| formula | space group | method | computed band gap [eV] |
|---|---|---|---|
| B1 K1 S3 Tl2 | P21/m | DFT-HSE06 | 1.9 |
| Ba2Mg5In3 | Ibam | DFT-r2SCAN | 0.0 |